Computed values

clean Cu(111) surface, reaction C4H10N* → C4H9N + H* at a full inhibitor layer of butylamine (bound by BuNH2 → C4H10N* + ½ H2; 6.1 per nm²), cell footprint 1.48 nm² by transition-state theory on rev-vdW-DF2//r2SCAN+rVV10 (remark: r2SCAN+rVV10 missed its lab check on layers' densities and losses) => log10 of net reaction events per site per second at 150 °C, disregarding competing reactions 1.8, log10 of net reaction events per site per second at 250 °C, disregarding competing reactions 4.0, log10 of net reaction events per site per second at 350 °C, disregarding competing reactions 5.5, log10 of net reaction events per site per second at 450 °C, disregarding competing reactions 6.6
cubic Y<sub>2</sub>O<sub>3</sub>, complex formed by N replacing O and a missing O atom, q = +1 by r²SCAN => q<sub>Bader</sub>(O) for one atom 5.2 Å from the defect center -1.45 e, q<sub>Bader</sub>(O) for one atom 5.9 Å from the defect center -1.45 e
GaN capped with Si<sub>3</sub>N<sub>4</sub> on its polar surfaces, N atom (bonded to 1 H at 1.03 Å, 2 Si at 1.84 to 2.10 Å and 1 Ga at 2.03 Å; 3.4 Å from the defect's centre; 1.4 Å into the amorphous Si3N4 from the interface at the Ga face (0001) of GaN) at a Ga dangling bond (backed by three N) (charge -1; 0.5 Å into the GaN from the interface at the Ga face (0001) of GaN) in a stack by HSE (remark: one small model of the interface; the defect has rebonded away from its first site) => ground-state intrinsic atomic orbital charge q<sub>IAO</sub> of N -0.86 e
a-In–Ga–Zn–O with cation ratio In:Ga:Zn = 1:3:6, O atom (neighbours Zn at 1.94 Å (which has 3 O), Zn at 1.97 Å (4 O), Zn at 2.00 Å (4 O), Zn at 2.12 Å (5 O); 3.02 Å from the defect) at an O vacancy (charge +1; the missing O was bonded to 1 In, 1 Ga and 2 Zn; nearest metals Zn at 1.8 Å, Zn at 1.9 Å, Ga at 2.3 Å, In at 2.5 Å and Zn at 2.8 Å) by HSE06 on r2SCAN geometries (remark: not checked against measurements; a learned potential made the glass; this form is never the stable one in HSE06) => ¹⁷O isotropic hyperfine coupling constant -47.7 MHz, oxygen-17 principal hyperfine parameter A of smallest magnitude -38.0 MHz, ¹⁷O hyperfine principal value (intermediate in magnitude) -38.1 MHz, largest-magnitude principal value of the ¹⁷O hyperfine tensor -66.8 MHz
cleavage of the Ga(OH)<sub>2</sub>–OH bond in gas-phase Ga(OH)<sub>3</sub> by CCSD(T)//ωB97X-D3(BJ) (remark: not checked against measurements) => energy required to break the bond at T = 0 K 4.46 eV
the aqueous oxidation of the Ge-S bond of GeH2(OH)-SGeH3 (a cluster model of GeS2) by Br2, 3 further explicit waters, etchant at 1 mol/L, an alternative to the lowest path found, multistep oxidation by LC-ωPBE-D3(BJ)/SMD//B3LYP-D4 (remark: this method missed its lab check; rough, as a constrained structure stands in for a saddle; the vibrations don't confirm a saddle) => Gibbs energy of activation at 25 °C taken as the largest increase from the reactants or any preceding minimum 38.9 kJ mol⁻¹
Cu<sub>80</sub>P<sub>20</sub> with an amorphous structure, melt-quenched, frozen ions by PBEsol + Kubo-Greenwood (remark: the same calculation in r2SCAN missed its lab check on glasses; a learned potential made the glass) => residual resistivity 141 μΩ·cm
H<sub>3</sub>PO<sub>4</sub>-induced splitting of the Si–N bond in a water-solvated silicon nitride cluster (Si(NH<sub>2</sub>)F<sub>2</sub>-N(SiH<sub>3</sub>)<sub>2</sub>), 3 additional explicit water molecules, 1 M etchant, associative pathway, not the lowest path found by ωB97M-V/SMD//B3LYP-D4 (remark: this method missed its lab check; ωB97M-V's Si-N barriers are far below those from measured etch rates) => Gibbs energy of activation at 25 °C taken as the largest increase from the reactants or any preceding minimum 53.1 kJ mol⁻¹